Calculated properties

K3Ca3IO8 in R-3m; DFT-r2SCAN; electron effective mass: 0.57 mₑ
MgAu₆Sn in P4/mmm; DFT-r2SCAN; average Bader volume per Mg atom: 5.6 Å³; average Bader volume per Au atom: 20.4 Å³; average Bader volume per Sn atom: 17.7 Å³
Y₄CoGa₃ in Pmm2; DFT-r2SCAN; bulk modulus K: 68 GPa
Sc6FeGa2 in P-62m; DFT-r2SCAN; magnetic moment: 0.1 Bohr magnetons per atom
ScNb₂Ru₃ in P4/mmm; DFT-r2SCAN; maximum ρλ over the transport axes: 37.3 ×10⁻¹⁶ Ω m²; degree of transport spin polarisation: -11 %
C₄H₇Al₃FN₂O₁₂P₃ in P1̄; r2SCAN+rVV10 shifted to the HSE06 gap; n (λ = 589 nm, E at 42° to b): 1.48; refractive index at 589 nm in a direction 19° from the a axis: 1.56; n(589 nm) at 38° from c: 1.58
NdTl₃ in Pm3̄m; DFT-r2SCAN; Nd 5d partial density of states at the Fermi level per eV per Nd atom: 0.68; Tl 6s partial density of states at the Fermi level per eV per Tl atom: 0.068; Tl 6p partial density of states at the Fermi level per eV per Tl atom: 0.31
Cu5InSi in P4/mmm; DFT-r2SCAN (remark: metallic, and in good metals electrons carry most of the heat); K/μ: 3.06; longitudinal wave speed c_L: 4.82 km/s; transverse acoustic velocity: 2.30 km/s; average elastic wave velocity v_m: 2.58 km/s; Debye temperature: 321 K; minimum lattice thermal conductivity: 0.91 W m⁻¹ K⁻¹
NaPdH2F8 in P-1; r2SCAN+rVV10 shifted to the HSE06 gap; n (λ = 589 nm, E at 32° to b): 0.39; refractive index at 589 nm in a direction 50° from the a axis: 0.43; refractive index at 589 nm normal to the ab plane: 1.81
ludwigite-type Ni₂CoO₂(BO₃); DFT-HSE06; theoretical band gap E_g: 3.1 eV
InCrAsO6 in P42nm; r2SCAN+U; As–O nearest-neighbor distance: 1.83 Å; Cr–O nearest-neighbor distance: 1.91 Å; In–O nearest-neighbor distance: 2.08 Å
V₁₀Ge₆C in P3̄1m; DFT-r2SCAN; maximum ρλ over the transport axes: 18.3 ×10⁻¹⁶ Ω m²; degree of transport spin polarisation: 5 %